gaseous Al(OH), name: hydroxoaluminium
functional: ωB97X-D3(BJ)
Al Hirshfeld charge: 0.25 e
Hirshfeld charge on the OH ligand: -0.25 e